First-principles data

HSE06 hybrid DFT gives monoclinic GaHgAg2F6 (C2/m) (remark: doubtful: it relaxed to a cell whose proportions differ from the given one's by over 8%) a formation energy per atom of -1.7 eV atom⁻¹.

rSCAN predicts that tetragonal Ru2WMg (P4/mmm) (remark: doubtful: it includes the strain energy of another functional's geometry) has a formation energy per atom of -0.1 eV atom⁻¹.